Calculated properties

| crystal | symmetry | case | theory | result |
|---|---|---|---|---|
| Gd0.625Y0.375TaO4 | C2/c | randomly substituted solid solution | r2SCAN | mean magnitude of ms(Gd) inside atomic spheres 6.87 Bohr magnetons |
| perovskite O3SrV | - | - | r2SCAN+U | V local moment 0.87 Bohr magnetons; O local moment -0.04 Bohr magnetons |